* intermetallic Zr2FeRh (Fm-3m, cubic): r2SCAN calculated density 8.252 g cm⁻³, avg. NN distance rNN 2.815 Å, a-axis length 6.500 Å, min. NN distance for Rh 2.815 Å
* Br2C4F6Te (C2/c, monoclinic), at 1.5 GPa: r2SCAN+rVV10 harmonic mean of the directional hole effective masses 1.782 m_e
* intermetallic CuZr (R-3m, rhombohedral): PBEsol calculated density 7.375 g cm⁻³, avg. NN distance rNN 2.808 Å, a-axis length 3.024 Å, lattice constant c 13.20 Å, min. NN distance for Cu 2.808 Å [expt.: CuZr (amorphous): density 7.3 g/cm³ (melt-spun metallic glass ribbon)]
* Cu2NaS4Sb (I-42m, tetragonal): PET-MAD-S 1.6 (machine-learned potential) single-crystal elastic constant C44 18.50 GPa, VRH Poisson's ratio 0.363, polycrystalline longitudinal sound velocity 4.519 km/s, transverse sound velocity vt of the polycrystalline aggregate 2.095 km/s, elastic-constant Debye temperature TD 252.1 K
* rhombohedral AlBiO3 (R3c, rhombohedral), (10-10) biaxial strain, ε∥ = +2%, ε⊥ = 0: HSE06 (remark: doubtful: two programs disagree under PBEsol) strain energy per atom 6.705 meV per atom
* indium gallium aluminum oxide In2GaAlO4 (I-4, tetragonal): PBEsol harmonic mean of the directional hole effective masses 1.028 m_e
* CoCu3Pt4 (P4/mmm), on the lattice of CoCu3Al4: PBEsol net spin moment 0.35 μB/atom
* BBrH5N (Cmc2_1, orthorhombic), using the BNH5Cl cell parameters: rev-vdW-DF2 energy at which optical absorption first reaches 10 per micrometre 5.807 eV, optical reflectance for 589 nm light 8.958 %, refractive index at 589 nm 1.854, extinction coefficient at 589 nm 0.000, refractive index at 193 nm 2.365, extinction coefficient at 193 nm 0.323
* rutile nickel fluoride: MS-B86bl (remark: not the ground state) conduction-band effective mass 2.16 m_e
* intermetallic Zn6Sn (R-3m, rhombohedral), using the Ag6Sn cell parameters: r2SCAN near-Fermi-level density of states (DOS, window half-width ≈ 0.2 eV) 0.357 states/eV per atom
* Ba3FInO4 (I4/mcm, tetragonal): mTASK calculated Eg (direct) 5.127 eV
* intermetallic VAu3 (Pm-3m, cubic): LDA incompressibility 180 GPa